At the rMS-RPBEl level, V_Co⁰ in MoCoP₂ (P6₃/mmc) (32-atom supercell, elemental reference states) (remark: doubtful: it includes the strain energy of another functional's geometry) shows a defect formation energy of 1.2 eV.

According to GGA-PBEsol, La_Sc⁰ in ScLaO₃ (P2₁/m) (30-atom supercell, elemental reference states) has a defect formation energy of 1.3 eV.

At the GGA-PBEsol level, the (110) face of InPdCa₂ (P4/mmm) (film thickness 5.0 Å) shows a work function of 3.1 eV.

At the rSCAN level, Mo_Ta (site 3 of 3) in TiTa₆C₇ (R3̄m) (16.7% Mo substitution) shows a density of states within about 0.4 eV of the Fermi level of 0.342 states/eV per atom.

According to rev-vdW-DF2, Ti_Zr (next to 12 Al, 3 Y and 1 Zr) in Al₈Zr₃Y (P3m1) (11.1% Ti substitution) has a density of states within about 0.4 eV of the Fermi level of 0.435 states/eV per atom.

At the r²SCAN level, Ti substituting for Ta (site 1 of 2) in Ta4AlB10 (P6/mmm) (6.25% Ti) shows a density of states within about 0.4 eV of the Fermi level of 0.238 states/eV per atom.

At the HSE level, the (101̄0) face of GaIn₂As₂Sb (P3̄m1) (film thickness 3.4 Å) shows a calculated band gap of 0.0 eV.

According to GGA-PBEsol, CrCoAs₂ (Pmn2₁) has a lattice constant a of 3.465 Å, a lattice constant b of 5.335 Å, a lattice constant c of 5.950 Å, a density of 7.876 g/cm³, a mean distance to the nearest neighbour of 2.349 Å and a shortest distance between two atoms of 2.335 Å.

According to r²SCAN, the (001) surface of ScBiO3 (Pnma) (11.1 Å film) has an ionization potential of 5.1 eV.

At the r²SCAN level, the (100) face of AlCr (P4/nmm) (film thickness 11.9 Å) shows a density of states within about 0.2 eV of the Fermi level of 0.603 states/eV per atom.

According to optPBE-vdW, As substituting for Se in CdGa4Sb4Se (Cm) (1 in 4) has a calculated gap between filled and empty levels of 0.000 eV.

At the BEEF-vdW level, Fe substituting for Hg in HgTe (P3221) (1 in 12) shows a net spin moment of the cell of 4 μB and a largest spin moment on one atom of 3.208 μB.